Calculated properties

At the PBEsol at r2SCAN's lattice level, the complex formed by a scandium atom occupying a silicon lattice site and a native carbon interstitial in 4H-SiC (4H polytype, charge +1, Cs symmetry) shows a bond length C-C (at the defect) of 1.281 Å. According to r2SCAN+rVV10, a C atom (bonded to 2 C and N) of intact adsorbed aniline on amorphous Al2O3 with 7.2 OH groups/nm² (coverage 0.90 per nm²) (remark: one small patch, and a learned potential made the glass; the surface is metastable, as it has a lower form) has a bond length C-C of 1.39 Å, a bond length C-N of 1.44 Å and a height above the adsorbate-free surface's top heavy atom of 0.6 Å. At the HSE06 at r2SCAN's lattice level, the complex formed by a carbon atom occupying an oxygen lattice site and a carbon atom occupying an oxygen lattice site in monoclinic HfO2 (space group P21/c, #14) (charge -1, at a 4-fold site of O and a 3-fold site of O, C1 symmetry) shows a bond length C-C (at the defect) of 1.471 Å.